compound  symmetry  system  method  remark  surface energy [J/m²]
In3Ga2P2As3  R3m  (11-20) surface, 4.1 Å film  r²SCAN+D4  doubtful: it includes the strain energy of another functional's geometry  0.6
(100)-oriented double perovskite Sr2MgWO6 surface  I4/m, #87  slab thickness = 5.5 Å  GGA-PBEsol  doubtful: it includes the strain energy of another functional's geometry  1.2